{"compound": "TiPt", "space_group": "No. 129", "method": "AM05", "remark": "doubtful: it includes the strain energy of another functional's geometry", "formation energy per atom [eV atom⁻¹]": -0.77}
{"compound": "K4Pb4As2SbP", "space_group": "No. 8", "method": "DFT-PBEsol", "formation energy per atom [eV atom⁻¹]": -0.29}
{"compound": "Sc2Ni3MnGe4", "space_group": "P-4m2", "method": "MACE-MPA-0 (machine-learned potential)", "formation energy per atom [eV atom⁻¹]": -0.53}
{"compound": "Y6ScInN8", "space_group": "P2/m", "method": "DFT-r2SCAN", "formation energy per atom [eV atom⁻¹]": -1.77}
{"compound": "Mn2AuCuN", "space_group": "No. 123", "method": "DFT-r2SCAN", "formation energy per atom [eV atom⁻¹]": -0.36}
{"compound": "ordered Mo0.75W0.25Te2", "space_group": "No. 44", "method": "DFT (LDA)", "remark": "doubtful: it includes the strain energy of another functional's geometry", "formation energy per atom [eV atom⁻¹]": -0.18}
{"compound": "FePdS2", "space_group": "P-6m2", "method": "DFT-HSE06", "formation energy per atom [eV atom⁻¹]": -0.26}
{"compound": "PtNi2CuTi4", "space_group": "No. 99", "method": "DFT-r2SCAN", "formation energy per atom [eV atom⁻¹]": -0.41}
{"compound": "BaYCrNiO5", "space_group": "No. 99", "method": "DFT-r2SCAN", "formation energy per atom [eV atom⁻¹]": -2.64}
{"compound": "AlTa2W5", "space_group": "Pm", "method": "DFT-PBEsol", "formation energy per atom [eV atom⁻¹]": 0.00}
{"compound": "PbMg5Se6", "space_group": "No. 12", "method": "DFT (LDA)", "remark": "doubtful: it includes the strain energy of another functional's geometry", "formation energy per atom [eV atom⁻¹]": -1.12}
{"compound": "Ga2AlN2P", "space_group": "No. 186", "method": "rev-vdW-DF2", "formation energy per atom [eV atom⁻¹]": -0.45}